Calculated properties

We ran transition-state theory on ωB97M-V//r2SCAN+rVV10 with a CCSD(T) cluster correction on the reaction O-H* + BBr3 → O-BBr2* + HBr (first ligand exchange) on α-cristobalite SiO2(101) with 4.9 single silanols per nm² (1.63 nm² cell) (remark: r2SCAN+rVV10 missed its lab check on barriers) and found that its log10 of the rate constant of crossing the barrier in s⁻¹ (from the adsorbed state, 400 °C) is 10.0.
We ran HSE on oxygen vacancy occupied by one hydrogen atom in low-density amorphous InGaZnO4 (ρ = 5.53 g/cm³) (mean over 3 sites with 1 Ga + 2 Zn around the site) (remark: a learned potential made the glass; not checked against measurements; the RPA puts such levels lower in energy; some of its traps are shallow in r2SCAN, and may ionise in a larger cell) and found that its transition level below conduction band (+1/-1) is -0.86 eV and its transition level below conduction band (+1/-1, after any downhill hop at each charge) is -0.88 eV.
When the reaction HfCl4 → HfCl3* + Cl* at a full inhibitor layer of ethanethiol (bound by EtSH + OH* → C2H5S* + H2O; 3.3 per nm²) on amorphous HfO2 with 6.7 OH/nm² (1.19 nm² cell) is calculated with optB88-vdW//r2SCAN+rVV10 (remark: not checked against measurements; one patch of a glass that a learned potential made), the reaction energy (from the separated reactants to the adsorbed products) is -1.18 eV.
When Si (Fd-3m) doped with 1.56 at.% substitutional As (7.7×10²⁰ cm⁻³) (periodic array of neutral dopants, at the undoped r2SCAN lattice, no spin-orbit coupling) is calculated with LAK on r2SCAN geometries (remark: not checked against measurements), the Fermi level above the conduction band edge (undoped host with as many electrons in jellium) is 0.233 eV.
We ran harmonic transition-state theory on optB88-vdW//rev-vdW-DF2 on the reaction Mo(CH2CHCH2)Cp(CO)2* → Mo(CH2CHCH2)(CO)2* + (Cp)* on Mo(321) (remark: the same calculation in rev-vdW-DF2 missed its lab check on barriers; the barrier may be far too high, as the path may not begin at the reactant's lowest pose) and found that its log10 of the forward rate constant in s⁻¹ (200 °C) is 5.2, its log10 of the forward rate constant in s⁻¹ (300 °C) is 6.8, its log10 of the forward rate constant in s⁻¹ (400 °C) is 8.0, its log10 of the backward rate constant in s⁻¹ (300 °C, per site at unit coverages) is -7.5 and its log10 of the reaction probability per collision from the gas (300 °C) is 0.0.
We ran transition-state theory on rev-vdW-DF2//r2SCAN+rVV10 on HfCl4 adsorbed on a full inhibitor layer of trimethoxy(propyl)silane (bound by Si(nPr)(OMe)3 → SiC6H15O3* + ½ H2; 1.9 per nm²) on bare Ru(0001) (1.57 nm² cell) (remark: not checked against measurements; with estimated vibrations) and found that its Arrhenius activation energy of molecular desorption (250 °C) is 0.66 eV, its log10 of the rate constant of molecular desorption in s⁻¹ (150 °C) is 9.2, its log10 of the rate constant of molecular desorption in s⁻¹ (250 °C) is 10.7 and its log10 of the rate constant of molecular desorption in s⁻¹ (350 °C) is 11.7.
We ran HSE06 (partly with r2SCAN force constants) + T-matrix and Boltzmann transport on the point defect Cl_{i} in Si-I (charge +1, no free-carrier scattering) (remark: the same calculation in r2SCAN missed its lab check on dopants that give free carriers; from a small supercell, whose images affect the defect strongly; rough, as an atom is too loosely held to be harmonic) and found that its lattice thermal conductivity at 300 K (1e17 defects/cm³) is 174 W/(m K), its lattice thermal conductivity at 300 K (1e18 defects/cm³) is 172 W/(m K), its lattice thermal conductivity at 300 K (1e19 defects/cm³) is 157 W/(m K), its lattice thermal conductivity at 300 K (1e20 defects/cm³) is 102 W/(m K) and its lattice thermal conductivity at 300 K (1e21 defects/cm³) is 42.6 W/(m K).
We ran r2SCAN on r2SCAN+rVV10 geometries on an O atom (bonded to C; 5.3 Å above the adsorbate-free surface's top heavy atom) of intact adsorbed Mo(CO)6 on clean (100)-oriented TiN surface (coverage 0.86 per nm²) (remark: a charge-transfer final state, so the main line may lie higher) and found that its Bader charge of O (with the core hole, counting its charge) is -0.74 e and its adsorbate's gain of Bader electrons with the core hole (which overstates the charge transfer) is 0.96.
When the point defect Sc_{i} in ScAl2 in Fd-3m (having pushed one Al off its site) is calculated with PBEsol + dilute-defect thermodynamics (remark: not checked against measurements), the effective formation energy at low temperature (stoichiometric crystal) is 4.35 eV.
When the point defect B_{i} in 1T-HfS2 in P-3m1 is calculated with DD-RSH-CAM + a hydrogenic model with r2SCAN's band mass (remark: a lower state may be missing; the guest may have taken a host atom's site; not converged with the cell's size; this method missed its lab check), the transition level above valence band (+3/+2) is 1.84 eV and the transition level below conduction band (+3/+2) is 0.21 eV.
We ran r2SCAN+rVV10 on rock-salt MgO with 4 Be for Mg in 16 formula units (one quasi-random cell, stress-free, space group P1) (remark: not checked against measurements) and found that its mean bond length of Be is 1.593 Å, its shortest bond of Be is 1.548 Å, its effective coordination number of Be is 2.9, its largest displacement of Be from its ideal site is 0.95 Å, its mean bond length of Mg is 2.079 Å and its shortest bond of Mg is 1.969 Å.
We ran r2SCAN ΔSCF on r2SCAN+rVV10 geometries on a C atom (in C9H24HfN3; bonded to 3 H and N; one of 3 alike) of the adsorbed product of the step O-H* + Hf(NEtMe)4 → O-Hf(NEtMe)3* + HNEtMe on hydroxylated alpha-phase Al2O3 (0001) with 15.3 × 10¹⁴ bridging OH groups per cm² (coverage 0.73 per nm²) (remark: not checked against measurements; the product may have lower forms) and found that its core-level C 1s binding-energy shift (relative to C bonded to 3 H and N in gaseous Hf(NEtMe)4) is -1.46 eV, its initial-state part of the C 1s shift (relative to C bonded to 3 H and N in gaseous Hf(NEtMe)4) is -0.69 eV and its final-state (screening) part of the C 1s shift (relative to C bonded to 3 H and N in gaseous Hf(NEtMe)4) is -0.77 eV.